* Hf<sub>3</sub>TiC<sub>4</sub> in Pmmm: r2SCAN formation enthalpy -1.11 eV atom⁻¹
* Ti6Zn2C in P-62m: GAM formation enthalpy -0.05 eV atom⁻¹
* Sr2Li2HfSe5 in C2/m: rev-vdW-DF2 (remark: doubtful: it includes the strain energy of another functional's geometry) formation enthalpy -1.63 eV atom⁻¹
* NiAs-type barium monoxide in P6<sub>3</sub>/mmc: WC (remark: doubtful: it includes the strain energy of another functional's geometry) formation enthalpy -2.55 eV atom⁻¹ [experimental value: BaO (Fm-3m): formation enthalpy -554 kJ/mol (298 K)]
* Au2CuAg2Sn in R3m: SOGGA (remark: doubtful: it includes the strain energy of another functional's geometry) formation enthalpy 0.16 eV atom⁻¹
* Y<sub>4</sub>ZnGa<sub>3</sub> in P4/mmm: BLYP formation enthalpy -0.53 eV atom⁻¹
* ZrPdGeSi in Pmn21: PET-MAD-S 1.6 (machine-learned potential) formation enthalpy -0.56 eV atom⁻¹
* AgInGa<sub>4</sub>S<sub>4</sub>Se<sub>4</sub> in P-42m: HSE06 formation enthalpy -0.67 eV atom⁻¹
* Ti<sub>3</sub>ZrRu<sub>4</sub> in Pmmm: r2SCAN+SOC formation enthalpy -0.78 eV atom⁻¹
* Ti6Mn3TlSn2 in Cmmm: PET-OMat-S (machine-learned potential) formation enthalpy -0.19 eV atom⁻¹
* Ni<sub>3</sub>PdIn<sub>4</sub> in Im-3m: MACE-MPA-0 (machine-learned potential) formation enthalpy -0.18 eV atom⁻¹
* Mg<sub>2</sub>CdSe<sub>3</sub> in Cc: PBEsol formation enthalpy -1.00 eV atom⁻¹
* rubidium hydrogen selenide in P2<sub>1</sub>/m: PBEsol formation enthalpy -0.69 eV atom⁻¹
* ScCuOS in R-3m: HSE06 (remark: doubtful: it includes the strain energy of another functional's geometry) formation enthalpy -2.10 eV atom⁻¹
* monoclinic ordered Sr0.5Ca0.5C2N2S2 in C2: PBEsol formation enthalpy -0.43 eV atom⁻¹
* Nb<sub>3</sub>S<sub>5</sub>Te in Cm: r2SCAN+D3(BJ) formation enthalpy -1.15 eV atom⁻¹
* Ti<sub>2</sub>HfSb in P4/mmm: LDA formation enthalpy -0.38 eV atom⁻¹
* InGa2Al2As5 in Cm: r2SCAN formation enthalpy -0.50 eV atom⁻¹
* Mg<sub>3</sub>Zn<sub>2</sub>O<sub>5</sub> in R-3m: HSE06 formation enthalpy -2.24 eV atom⁻¹
* CSi<sub>5</sub> in Imm2: r2SCAN formation enthalpy 0.12 eV atom⁻¹
* Sr<sub>2</sub>Ir<sub>2</sub>GaGe in P4mm: r2SCAN formation enthalpy -0.65 eV atom⁻¹
* GaAsO4 in Cmmm: PBEsol formation enthalpy -1.53 eV atom⁻¹ [experimental value: GaAsO4 (P3121): formation enthalpy -240.6 kcal/mol (298 K)]
* Zn<sub>4</sub>HfSn<sub>3</sub>O<sub>12</sub> in P-1: r2SCAN formation enthalpy -1.98 eV atom⁻¹
* HfZr<sub>2</sub>Se<sub>3</sub>Te<sub>3</sub> in P3m1: LDA (remark: doubtful: it includes the strain energy of another functional's geometry) formation enthalpy -1.09 eV atom⁻¹
* Hf2Ta3Pt in R-3m: r2SCAN+SOC formation enthalpy -0.39 eV atom⁻¹
* Mg<sub>3</sub>TaNb<sub>2</sub>Pt<sub>6</sub> in Cmmm: PBEsol formation enthalpy -0.76 eV atom⁻¹
* ZrTiW<sub>4</sub>Mo<sub>6</sub> in C2/m: optPBE-vdW formation enthalpy -0.06 eV atom⁻¹
* La<sub>4</sub>AsPI<sub>4</sub> in C2/m: vdW-DF3-opt1 formation enthalpy -1.81 eV atom⁻¹
* CsBeBr<sub>3</sub> in Cmc2<sub>1</sub>: PET-OMat-S+D3(BJ) (machine-learned potential) (remark: doubtful: it relaxed to a cell whose proportions differ from the given one's by over 8%) formation enthalpy -1.62 eV atom⁻¹
* Cs<sub>2</sub>RuBr<sub>6</sub> in Fm-3m: LDA (remark: doubtful: it includes the strain energy of another functional's geometry) formation enthalpy -1.30 eV atom⁻¹
* Ag<sub>4</sub>SnSb in C2/m: PBEsol formation enthalpy 0.03 eV atom⁻¹
* Li3F2Cl in P-3m1: MS1 formation enthalpy -2.50 eV atom⁻¹